Formula, Space group, System, Functional, Result
Mo2GaC MAX phase, P63/mmc, -0.8% uniaxial strain along [0001], PBEsol+DMFT, largest lasting magnetic moment of any d shell in the paramagnetic regime 0.097 μB; max. d-shell μ_inst 1.746 μB; mass enhancement m*/m 1.096
Ge2N2O, Cmc21, -, rMGGAC, average electron effective mass 0.33 m_0
La2AsTe, P63/mmc, -, MACE-MPA-0 (machine-learned potential), ΔE_f -1.64 eV/atom
Ag4WO5, I4/m, "under biaxial strain of +2% in the (001) plane, other dimensions fixed", r2SCAN, mean NN distance 2.081 Å; shortest O–neighbor distance in the first coordination shell 1.910 Å; distance from oxygen to the furthest atom in its first coordination sphere 1.935 Å
Sc3As2Se, P-3m1, +0.5% [11-20] uniaxial strain, PET-OMat-S (machine-learned potential), mean atomic volume 20.8 A^3/atom
Cu2GeP2, I-42d, -, PET-OMat-S (machine-learned potential), mean atomic volume 16.7 A^3/atom
CdSe, P42/mnm, "under biaxial strain of +4.5% in the (100) plane, other dimensions fixed", Stillinger-Weber (force field), energy relative to the unstrained structure 43.04 meV/atom; average in-plane stress (tensile positive) 4.721 GPa
C6H2Cl2O4, P21/c, at 3 GPa, HSE06+D3(BJ), average electron effective mass 2.54 m_0
Zr2PtS4Se2, Cm, -, r2SCAN+D3(BJ), hole effective mass (harmonic mean over directions) 0.506 m_0
BeZnSe2, P1, -, GW (G₀W₀@r2SCAN), calculated electronic band gap 3.77 eV
ordered K0.5Rb0.5SeO4F, P1, (010)-plane biaxial strain: -3%, r2SCAN, calculated E_g^dir 3.558 eV
CdAl2O4, P21/m, -, r2SCAN, shortest Cd–neighbor distance in the first coordination shell 2.255 Å; distance from cadmium to the furthest atom in its first coordination sphere 2.527 Å
Ag2ZnSnS4, P-42m, P-42m order with 33% unlike pairs, HSE06, calculated electronic band gap 0.00 eV
Ba2IrAu, R3m, -, r2SCAN, mean atomic volume 38.8 A^3/atom
Sr2PtPdPb4, Amm2, -, vdW-DF-C09, "near-Fermi-level density of states (DOS, window half-width ≈ 0.2 eV) 0.401 states/eV per atom"
CSe2, P42/mnm, -, r2SCAN+D3(BJ), Voigt–Reuss–Hill shear modulus 2.10 GPa; VRH Young's modulus 5.57 GPa; second-order elastic constant C11 6.26 GPa; second-order elastic constant C12 4.07 GPa; second-order elastic constant C13 5.50 GPa